First-principles data

- a-InGaZnO4 model prepared by cooling at 3 K/ps, O atom (bonded to 1 In, 1 Ga and 1 Zn at 1.89 to 2.16 Å), defect-free, melt-quenched sample 8: r2SCAN meta-GGA (remark: such values missed their lab check; a learned potential made the glass; the sign means little, as η is near 1) ¹⁷O quadrupole coupling C_Q (eQV_zz/h) 4.06 MHz, electric field gradient asymmetry parameter 0.95